Formula  Space group  Case  Theory  Result
W$_2$Mo$_2$STe$_7$  Pm  -  optB88-vdW  DOS within ~0.4 eV of E$_F$ 0.337 states/eV per atom
Ni2Al5  P63/mmc  neutral N interstitial, 28-atom cell  DFT-LDA  DOS within ~0.4 eV of E$_F$ 0.336 states/eV per atom
LiLaSnP$_2$  Pmmm  neutral vacant phosphorus site, 30-atom cell  DFT (PBEsol)  DOS within ~0.4 eV of E$_F$ 0.361 states/eV per atom
YCo$_2$B$_2$  Fmmm  -  DFT (r2SCAN)  DOS within ~0.4 eV of E$_F$ 0.340 states/eV per atom
Nb$_3$B$_4$  Immm  under -2% of biaxial strain in the (001) plane  BLYP  DOS within ~0.4 eV of E$_F$ 0.298 states/eV per atom
WMoTe$_4$  -  substitutional bismuth impurity at the molybdenum site in a sheet, 1 in 6  DFT (r2SCAN)  DOS within ~0.4 eV of E$_F$ 0.290 states/eV per atom
W$_2$MoSi$_6$  Fmmm  substitutional germanium impurity at the silicon site (next to 3 Mo, 5 Si and 2 W), 1 in 18  DFT (PBEsol)  DOS within ~0.4 eV of E$_F$ 0.132 states/eV per atom
TaNb2Ge6  C222  -  DFT (r2SCAN)  DOS within ~0.4 eV of E$_F$ 0.326 states/eV per atom; enthalpy of mixing ΔH$_{mix}$ from the P6222 end members TaGe$_2$ and NbGe$_2$ -1.146 meV per atom